Calculated properties

compound & case & method & remark & result \\
\hline
the gas-phase protolysis PtH2(CH3)Cp + H2 → PtH3Cp + CH4 & - & PBE0-D3(BJ)//ωB97X-D3(BJ) & the same calculation in ωB97M-V missed its lab check on transition metals' reaction enthalpies & enthalpy change from reactants to products at 298 K -85.1 kJ mol⁻¹ \\
reaction of AlH(CH3)2 with H2 to form AlH2(CH3) and CH4 in the gas phase & - & ωB97M-V//ωB97X-D3(BJ) & - & enthalpy change from reactants to products at 298 K -13.0 kJ mol⁻¹; Gibbs free energy of reaction at 100 °C and 1 bar -16.5 kJ mol⁻¹; Gibbs free energy of reaction at 200 °C and 1 bar -17.2 kJ mol⁻¹; Gibbs free energy of reaction at 300 °C and 1 bar -17.6 kJ mol⁻¹; Gibbs free energy of reaction at 400 °C and 1 bar -17.8 kJ mol⁻¹ \\
reaction of SiH3Br with H2 to form SiH4 and HBr in the gas phase & - & CCSD(T)//ωB97X-D3(BJ) & - & enthalpy change from reactants to products at 298 K 70.5 kJ mol⁻¹ \\
Sb(N(CH3)2)3 + SiH4 → Sb(N(CH3)2)2(SiH3) + HN(CH3)2 (silylation, gas phase) & - & PW6B95-D3(BJ)//ωB97X-D3(BJ) & not checked against measurements & enthalpy change from reactants to products at 298 K -0.5 kJ mol⁻¹ \\
gas-phase ligand exchange SiH2I2 + SiH2I2 → SiHI3 + SiH3I & - & r2SCAN-D4//ωB97X-D3(BJ) & not checked against measurements & enthalpy change from reactants to products at 298 K 1.7 kJ mol⁻¹ \\
the gas-phase abstraction Ti(N(CH3)2)2Cl2 + SiCl3 → Ti(N(CH3)2)2Cl + SiCl4 & - & PW6B95-D3(BJ)//ωB97X-D3(BJ) & the same calculation in ωB97M-V missed its lab check on transition metals' reaction enthalpies & enthalpy change from reactants to products at 298 K -19.8 kJ mol⁻¹ \\
oxidative-addition channel of the gas-phase Ir(acac)(CO)2 + PH3 reaction leading to IrH(acac)(PH2)(CO)2 & acac: acetylacetonate & PBE0-D3(BJ)//ωB97X-D3(BJ) & the same calculation in ωB97M-V missed its lab check on transition metals' reaction enthalpies & enthalpy change from reactants to products at 298 K -19.1 kJ mol⁻¹ \\
reaction of W(NH2)F5 with NH3 to form W(NH2)2F4 and HF in the gas phase & - & CCSD(T)//ωB97X-D3(BJ) & the same calculation in ωB97M-V missed its lab check on transition metals' reaction enthalpies & enthalpy change from reactants to products at 298 K 29.3 kJ mol⁻¹ \\
reaction of GeH2(OCH3)2 with CH3OH to form GeH(OCH3)3 and H2 in the gas phase & - & ωB97M-V//ωB97X-D3(BJ) & - & enthalpy change from reactants to products at 298 K -37.4 kJ mol⁻¹; Gibbs free energy of reaction at 100 °C and 1 bar -22.6 kJ mol⁻¹; Gibbs free energy of reaction at 200 °C and 1 bar -18.5 kJ mol⁻¹; Gibbs free energy of reaction at 300 °C and 1 bar -14.5 kJ mol⁻¹; Gibbs free energy of reaction at 400 °C and 1 bar -10.8 kJ mol⁻¹ \\
gas-phase ligand exchange ScCp2Cl + GeH4 → ScHCp2 + GeH3Cl & - & r2SCAN-D4//ωB97X-D3(BJ) & not checked against measurements & enthalpy change from reactants to products at 298 K 156.5 kJ mol⁻¹ \\
vapor-phase conversion of Ni(CO)3 into NiHBr(CO)3 via HBr oxidative addition & - & PBE0-D3(BJ)//ωB97X-D3(BJ) & the same calculation in ωB97M-V missed its lab check on transition metals' reaction enthalpies & enthalpy change from reactants to products at 298 K 0.8 kJ mol⁻¹ \\
Rh(hfac)(CO)2(g) + H2O2(g) → Rh(OOH)(CO)2(g) + Hhfac(g) & Hhfac: hexafluoroacetylacetone (enol), hfac: hexafluoroacetylacetonate & PBE0-D3(BJ)//ωB97X-D3(BJ) & the same calculation in ωB97M-V missed its lab check on transition metals' reaction enthalpies & enthalpy change from reactants to products at 298 K 96.6 kJ mol⁻¹ \\